{"formula": "ZnCd2Hg4STe6", "sg": "Cm, No. 8", "xc": "HSE06", "alloy formation enthalpy from the Cm parent compounds Cd3Hg4STe6 and Zn3Hg4STe6 [meV atom⁻¹]": -2.425}